First-principles data

We ran r2SCAN on LaPdSn [#216] and found that its lowest zone-centre optic mode frequency (negative when imaginary) is 86.50 cm^-1. We ran PET-OMat-S (machine-learned potential) on MnFePd3Ni3 [#25] and found that its lowest zone-centre optic mode frequency (negative when imaginary) is 107.7 cm^-1. When Sc2ZrSiO7 [#36] is calculated with rigid-ion Morse (force field), the lowest zone-centre optic mode frequency (negative when imaginary) is -149.7 cm^-1. We ran SevenNet-l3i5 (machine-learned potential) on HfSiC2 [#186] and found that its lowest zone-centre optic mode frequency (negative when imaginary) is 48.47 cm^-1. We ran MACE-MPA-0 (machine-learned potential) on CuSc2PbO6 [#187] and found that its lowest zone-centre optic mode frequency (negative when imaginary) is -92.31 cm^-1. We ran PET-MAD-S 1.6+D3(BJ) (machine-learned potential) on ordered GaTe0.5Se0.5 [#160] and found that its lowest zone-centre optic mode frequency (negative when imaginary) is 51.33 cm^-1. When cubic BaSnO3 (-1% uniaxial strain along [111]) is calculated with vdW-DF2, the lowest zone-centre optic mode frequency (negative when imaginary) is 103.2 cm^-1. When ordered GaP0.5Sb0.5 [#166] (on the lattice of In2PSb) is calculated with PET-OMat-S (machine-learned potential), the lowest zone-centre optic mode frequency (negative when imaginary) is -41.72 cm^-1. We ran PBE+D3(BJ) on ordered In0.5Ga0.5Se [#160] and found that its lowest zone-centre optic mode frequency (negative when imaginary) is 46.05 cm^-1. When VFeN2 [#115] is calculated with MACE-MPA-0 (machine-learned potential), the lowest zone-centre optic mode frequency (negative when imaginary) is -44.77 cm^-1. When ordered GeS0.25Se0.5Te0.25 [#6] (+2.25% biaxial strain in the (001) plane) is calculated with rVV10, the lowest zone-centre optic mode frequency (negative when imaginary) is 23.77 cm^-1. We ran MACE-MPA-0 (machine-learned potential) on Ni6SbS2 [I4mm] and found that its lowest zone-centre optic mode frequency (negative when imaginary) is 28.87 cm^-1. We ran MACE-MPA-0 (machine-learned potential) on ScTaO4 [#36] and found that its lowest zone-centre optic mode frequency (negative when imaginary) is 61.17 cm^-1. We ran PBEsol on BiCl3 [#221] (+1% biaxial strain in the (001) plane) (remark: doubtful) and found that its lowest zone-centre optic mode frequency (negative when imaginary) is -69.19 cm^-1. When ordered CaHf0.5Zr0.5O3 [#225] is calculated with MACE-MPA-0 (machine-learned potential), the lowest zone-centre optic mode frequency (negative when imaginary) is -232.5 cm^-1. We ran PBE on ordered Ta0.5Nb0.5P [#187] and found that its lowest zone-centre optic mode frequency (negative when imaginary) is 183.0 cm^-1.